Calculated properties

tetragonal ScPt<sub>2</sub>Ni (No. 123)
functional: SCAN
remark: doubtful: it includes the strain energy of another functional's geometry
ΔH<sub>f</sub>: -1.0 eV/atom